{"formula": "trigonal Hf3Ta2S6Se4", "sg": "#156", "case": "under biaxial strain of -1.2% in the (0001) plane", "xc": "PBE+D3(BJ)", "density of states within about 0.4 eV of the Fermi level [states/eV per atom]": 0.301, "energy relative to the unstrained cell [meV/atom]": 3.080, "mean in-plane stress, positive in tension [GPa]": -1.817}
{"formula": "W3MoS4Te4", "sg": "Pm", "xc": "PBE+D3(BJ)", "density of states within about 0.4 eV of the Fermi level [states/eV per atom]": 0.292}
{"formula": "tetragonal Hf2NbTiO8", "sg": "#111", "xc": "DFT (LDA)", "remark": "doubtful: the run may have ended in a false, metastable or unconverged electronic or spin state", "density of states within about 0.4 eV of the Fermi level [states/eV per atom]": 0.367, "largest spin moment on one atom [μB]": 0.000}
{"formula": "Fe5B2Sn", "sg": "I4/mcm", "xc": "DFT (PBE)", "density of states within about 0.4 eV of the Fermi level [states/eV per atom]": 0.827, "spin polarisation near the Fermi level [%]": -39.76, "largest spin moment on one atom [μB]": 2.131}
{"formula": "trigonal Pt4S3Se2Te3", "sg": "#156", "xc": "rev-vdW-DF2", "density of states within about 0.4 eV of the Fermi level [states/eV per atom]": 0.558}
{"formula": "HfNb3S8", "sg": "P-3m1", "xc": "rev-vdW-DF2", "density of states within about 0.4 eV of the Fermi level [states/eV per atom]": 0.463}
{"formula": "Be12V", "sg": "I4/mmm", "case": "-1% biaxial strain in the (001) plane", "xc": "DFT (PBEsol)", "density of states within about 0.4 eV of the Fermi level [states/eV per atom]": 0.231, "spin polarisation near the Fermi level [%]": -1.82, "largest spin moment on one atom [μB]": 0.209, "energy relative to the unstrained cell [meV/atom]": 1.902, "mean in-plane stress, positive in tension [GPa]": -3.476}
{"formula": "trigonal W2MoReSe8", "sg": "#156", "case": "under 4 GPa pressure", "xc": "r2SCAN+rVV10", "density of states within about 0.4 eV of the Fermi level [states/eV per atom]": 0.235}
{"formula": "tetragonal Tl2Ba2CuO6", "sg": "#139", "case": "+3% (100) biaxial strain, out-of-plane dimension fixed", "xc": "SCAN", "remark": "doubtful", "density of states within about 0.4 eV of the Fermi level [states/eV per atom]": 0.100}
{"formula": "orthorhombic Fe3C", "sg": "#62", "case": "-2.4% (001) biaxial strain, out-of-plane dimension fixed", "xc": "DFT (PBEsol)", "density of states within about 0.4 eV of the Fermi level [states/eV per atom]": 1.101, "spin polarisation near the Fermi level [%]": 3.72, "largest spin moment on one atom [μB]": 1.594, "mean in-plane stress, positive in tension [GPa]": -14.01}